Computed values

1. BiO$_{10}$Sb$_3$Si$_2$ in #1: PBEsol static dielectric constant ε$_0$ 32.3
2. Rb3KSe2 in P-4m2: PBEsol static dielectric constant ε$_0$ 6.3
3. BaF$_6$Sn in #166, +2% strain along [11-20], no Poisson relaxation: PBEsol static dielectric constant ε$_0$ 12.0
4. I$_6$K$_2$LuTl in #146: r²SCAN static dielectric constant ε$_0$ 8.2
5. Al$_6$AsP$_5$ in #25: PBEsol (remark: doubtful) static dielectric constant ε$_0$ 10.7
6. BeKP in #194: PBEsol (remark: doubtful) static dielectric constant ε$_0$ 9.6
7. Na$_2$Se$_3$Ti in #44, with the lattice vectors of Ag$_2$TiSe$_3$: r²SCAN static dielectric constant ε$_0$ 6.4
8. CdMg$_2$Te$_3$ in #9: PBEsol static dielectric constant ε$_0$ 8.9
9. AlAs$_2$Ga$_2$P in #8: r²SCAN static dielectric constant ε$_0$ 11.5
10. CaO$_6$Sc$_2$Sn in #146: r²SCAN static dielectric constant ε$_0$ 14.6
11. Se$_2$TeY$_2$ in #71: PBEsol static dielectric constant ε$_0$ 16.6
12. BiCaClO$_2$ in #11: r²SCAN static dielectric constant ε$_0$ 12.8